GGA-PBEsol gives the neutral point defect Sc_Sn in Sc6Sn2O (space group P-3m1) (27-atom cell) a DOS within ~0.4 eV of EF of 1.071 states/eV per atom.
optB86b-vdW gives the neutral point defect H_i in TiNbCo6 (space group Fm-3m) (32-atom cell, from the pure elements) (remark: doubtful: it includes the strain energy of another functional's geometry) a defect formation energy of -0.33 eV.
DFT-LDA predicts that a neutral Tl-on-La antisite in LaYTl2S4 (space group P2/m) (32-atom cell, from the pure elements) (remark: doubtful: it includes the strain energy of another functional's geometry) has a defect formation energy of 5.69 eV.
SevenNet-l3i5 (machine-learned potential) predicts that the point defect Cl_F in Na2SnF6 (space group P-31m) (1 in 36) has an energy of substitution of 2.52 eV.
GGA-PBEsol gives the neutral point defect v_Se (next to 1 Cu and 3 Mn) in CuMn4GaSe8 (space group I-4m2) (28-atom cell, from the pure elements) a defect formation energy of 2.22 eV.
mBEEF gives a (11-20)-oriented film of BaPdAgZn (about 9 Å thick) a calculated VBM–CBM gap of 0.00 eV.
WC gives HfZrSe2H4 (space group Pm) a mean atomic volume of 11.9 Å³/atom.
DFT-LDA gives the point defect Br_Se (4-fold site) in W4AlSe8 (space group F-43m) (1 in 16) (remark: doubtful: the cells may differ in a second way, such as a distortion that only some of them made, so their differences needn't come from the stated change) a DOS within ~0.4 eV of EF of 0.425 states/eV per atom.